Computed values

According to r2SCAN with HSE06 band edges, the point defect C_N in cubic BN (remark: further charges may be stable) has a unpaired electrons (charge 0) of 1 and a unpaired electrons (charge -1) of 0.00. At the r2SCAN+rVV10 with HSE06 band edges level, the point defect O_As in As2OSr4 (space group I4/mmm) shows a unpaired electrons (charge +1) of 0.00 and a unpaired electrons (charge 0) of 1.